First-principles data

According to LAK + Landauer transport, the bcc Mo(110) / CrB-type HfAl(001) junction (listed from the bottom up, matched at 12:5 surface cells, strained by up to 2.6%, close-packed rows parallel) (remark: the same calculation in r2SCAN missed its lab check on sharp joins of pure metals; an idealized interface) has a specific resistance of 2.91 fΩ m², an average reflection probability R for electrons incident from the lower Mo side of 79.7 %, a mean backscattering probability for electrons from the upper HfAl of 48.6 % and a G/A (Landauer) of 0.2205 ×10¹⁵ S/m².
At the PBEsol + Landauer transport level, the Σ59 (553)[1-10] symmetric tilt grain boundary in fcc Au (remark: the same calculation in r2SCAN missed its lab check) shows a specific resistance of 0.305 fΩ m², an average electron reflection coefficient of 20.8 % and a G/A (Landauer) of 0.6818 ×10¹⁵ S/m².
At the PBEsol + spin-orbit coupling + Landauer transport level, the fcc Ir(111) / one sheet of graphene / fcc Ir(111) junction (listed from the bottom up, matched at 13:16:13 surface cells, strained by up to 0.2%, each crystal's close-packed rows turned from the last one's by 14° then 14°, the two leads aligned, taking the sheet's zigzag rows) (remark: the same calculation in r2SCAN missed its lab check on sharp joins of pure metals; an idealized interface; a layer is distorted or partly rebuilt; a lower structure may exist) shows a specific resistance of 2.10 fΩ m², an average electron reflection coefficient of 79.2 % and a G/A (Landauer) of 0.3778 ×10¹⁵ S/m².
At the r2SCAN + Landauer transport level, a junction of two C11b MoSi₂(110) leads separated by 7 atomic planes of Ta-terminated NaCl-type TaN(111) (listed from the bottom up, matched at 3:7:3 surface cells, strained by up to 3.3%, each crystal's close-packed rows turned from the last one's by 19° then 19°) (remark: this method missed its lab check on sharp joins of pure metals; an idealized interface; sensitive to the cell, as the crystal has few channels; a lower structure may exist) shows a specific resistance of 12.9 fΩ m², an average electron reflection coefficient of 60.1 % and a G/A (Landauer) of 0.04671 ×10¹⁵ S/m².